Computed values

r2SCAN meta-GGA run on Mg2CdS3 (Cc) finished: mean Cd-site bond distance (CN = 4) = 2.546 angstrom
r2SCAN meta-GGA run on monoclinic Cd8S6TeSe (No. 6) finished: mean Cd-site bond distance (CN = 4) = 2.598 angstrom